NiO4Pd2 [Cmmm, orthorhombic] | r²SCAN+rVV10 (remark: doubtful: the cell and its end members may not have kept one structure) | mixing energy relative to Ni3O4 and Pd3O4 in the Cmmm structure -41.57 meV per atom
Ni2PdO4 [Cmmm] | DFT (PBEsol) (remark: not the ground state; doubtful: the cell and its end members may not have kept one structure) | mixing energy relative to Ni3O4 and Pd3O4 in the Cmmm structure 75.14 meV per atom